Calculated properties

PBEsol gives GeHf2O6 in No. 21 (at 1 GPa) a d_max from O to its first coordination shell of 1.927 Å and a relative change in volume ΔV/V0 of -1.216 %.